[transition-state theory on RPBE//r2SCAN+rVV10] bare Ge(100), with buckled dimers (p(2×2)), reaction AlMe2* → AlMe* + Me* (further dissociation; following AlMe3 → AlMe2* + Me*; the grafted Al is bonded to two Ge of the surface), 1.28 nm² cell (remark: not checked against measurements): log10 of the rate constant of crossing the barrier in s⁻¹ (100 °C) = 1.0, log10 of the rate constant of crossing the barrier in s⁻¹ (200 °C) = 3.4, log10 of the rate constant of crossing the barrier in s⁻¹ (300 °C) = 4.9, log10 of the rate constant of crossing the barrier in s⁻¹ (400 °C) = 6.0
[transition-state theory on rev-vdW-DF2//r2SCAN+rVV10] α-cristobalite SiO2(101) with 4.9 single Si-OH groups per nm², reaction O-Y(C5H5)2* + O3 → O-Y(C5H5)(C5H5O3)* (oxidant's insertion; following O-H* + YCp3 → O-Y(C5H5)2* + CpH; the grafted Y is bonded to one O and one OH of the surface), 1.63 nm² simulation cell (remark: not checked against measurements; one determinant describes ozone poorly): log10 of the rate constant of crossing the barrier in s⁻¹ (from the adsorbed state, 400 °C) = 10.6
[transition-state theory on HSE06-D3(BJ)//r2SCAN+rVV10] β-Si3N4(0001) with 6.0 NH2 and 6.0 NH per nm², reaction N-H* + Co(iPr-amd)2 → N-Co(iPr-amd)* + HiPr-amd (first ligand exchange; iPr-amd = N,N'-diisopropylacetamidinato), 1.50 nm² cell (remark: r2SCAN+rVV10 missed its lab check on barriers; a higher saddle may lie on the way; the products lie above the transition state): log10 of the rate constant of crossing the barrier in s⁻¹ (from the adsorbed state, 100 °C) = 5.8, log10 of the rate constant of crossing the barrier in s⁻¹ (from the adsorbed state, 200 °C) = 7.1, log10 of the rate constant of crossing the barrier in s⁻¹ (from the adsorbed state, 300 °C) = 8.0, log10 of the rate constant of crossing the barrier in s⁻¹ (from the adsorbed state, 400 °C) = 8.6